Computed values

At the DFT-r2SCAN level, a neutral Cu-on-La antisite in CaLa2Cu2Al7 (space group C2/m) (36-atom cell, from the pure elements) shows a formation energy of 2.3 eV.
According to DFT-HSE06, lithium replacing niobium in Nb₃Se₄ (space group P6₃/m, #176) (1 of 12 replaced) has a density of states within about 0.4 eV of the Fermi level of 0.266 states/eV per atom.
According to DFT-PBEsol, HfCo₄As₂ (space group P4₂/mnm, #136) has a transverse speed of sound in a polycrystal of 2.870 km/s and an elastic Debye temperature of 411.0 K.
According to r2SCAN+D3(BJ), a two-dimensional structure of HfSnSe₄ (space group P2₁/m, #11) (layer count 1) has an electron affinity of 5.2 eV.